[r²SCAN] baddeleyite-type hafnium oxide, indium-niobium pair (In_Hf–Nb_Hf), charge state 0 (remark: such values missed their lab check, which had only other elements): initial-state Hf 4f core-level shift ΔE_B with respect to the perfect crystal for the atom at 3.2 Å from the defect centre = 0.06 eV, initial-state Hf 4f core-level shift ΔE_B with respect to the perfect crystal for the atom at 4.1 Å from the defect centre = -0.13 eV, initial-state Hf 4f core-level shift ΔE_B with respect to the perfect crystal for the atom at 4.4 Å from the defect centre = 0.10 eV